First-principles data

α-quartz SiO2(0001) (bare, siloxane-bridged surface, no silanols), etch step (*O)2SiF2 + HF(g) → (*O)SiF3 + *OH (HF breaking the Si-O back bond; once the site has reacted with 2 HF), periodic slab with a lateral area of 1.44 nm² by HSE06-D3(BJ)//r2SCAN+rVV10 (remark: not checked against measurements) => adsorption energy E_ads before reaction (negative = exothermic) -0.23 eV, product energy minus the sum of the isolated reactant energies -0.24 eV, relative energy of the product at the best site found (separated reactants as zero) -0.50 eV